DFT results

When FrMg₄Sb₃ in P4/mmm is calculated with r²SCAN+rVV10, the principal EFG component V_zz at the Fr site is -2.94 ×10²¹ V/m², the EFG asymmetry (Fr) is 0.00, the principal EFG component V_zz at the Mg site is -1.67 ×10²¹ V/m², the EFG asymmetry (Mg) is 0.32, the modulus of the magnesium nuclear quadrupole coupling e²Qq/h is 8.02 MHz and the highest Mg NQR frequency is 2.36 MHz.
When Eu(HF)(BF₄)₂F in P2₁/m is calculated with r2SCAN, the principal EFG component V_zz at the H site is 3.19 ×10²¹ V/m², the EFG asymmetry (H) is 0.03, the modulus of the hydrogen nuclear quadrupole coupling e²Qq/h is 0.221 MHz and the highest H NQR frequency is 0.167 MHz.
When Y₃MgAu₄ in R3̄m is calculated with r2SCAN, the principal EFG component V_zz at the Mg site is 0.35 ×10²¹ V/m², the EFG asymmetry (Mg) is 0.00, the modulus of the magnesium nuclear quadrupole coupling e²Qq/h is 1.67 MHz and the highest Mg NQR frequency is 0.501 MHz.
We ran r2SCAN on LaRhGa₂ in Cmmm and found that its principal EFG component V_zz at the La site is 6.15 ×10²¹ V/m², its EFG asymmetry (La) is 0.31, its modulus of the lanthanum nuclear quadrupole coupling e²Qq/h is 30.7 MHz, its highest La NQR frequency is 6.51 MHz, its principal EFG component V_zz at the Rh site is -9.81 ×10²¹ V/m² and its EFG asymmetry (Rh) is 0.03.